crystal, symmetry, theory, result
Sb2SeTe2, "R3m, No. 160", r²SCAN+D3(BJ), lattice constant a 4.194 Å; lattice constant c 30.14 Å; density 6.268 g/cm³; mean distance to the nearest neighbour 2.948 Å; shortest distance from Sb to its first shell of neighbours 2.827 Å; longest distance from Sb to its first shell of neighbours 3.169 Å
indium oxide In6O, "R-3m, No. 166", r2SCAN, lattice constant a 8.340 Å; lattice constant c 21.36 Å; density 5.459 g/cm³; mean distance to the nearest neighbour 2.377 Å